Calculated properties

Compound	Space group	Functional	Result
CaGe$_2$	P6$_3$mc	r2SCAN	magnetic moment 0.00 μB per atom
TaI$_4$Br	C2/m	optB86b-vdW	theoretical band gap 0.96 eV